Simulation summary

* hexagonal Mn3Pd3Si2Ge [P-6, hexagonal]: LDA (remark: doubtful: the cell and its end members may not have kept one structure) ΔH_mix relative to MnPdGe (P-62m) and MnPdSi (P-62m) -6.429 meV/atom